Simulation summary

Formula; Case; Theory; Remark; (0/2−) level's depth below the conduction band minimum [eV]
interstitial O in loosely packed, low-density amorphous InGaZnO₄ (5.53 g/cm³); at a site where it rests at charge 0 as a peroxide ion, with O bonded to Ga at 1.87 Å, Zn at 1.95 Å, and O bonded to Zn at 1.96 Å, Zn at 2.19 Å; HSE06 (relaxed in HSE06); "a learned potential made the glass; not checked against measurements, and a related check on crystals missed; the RPA puts such levels lower in energy; one site in one model; includes a lasting rearrangement of the glass; the glass itself moved as HSE06 relaxed it"; 1.09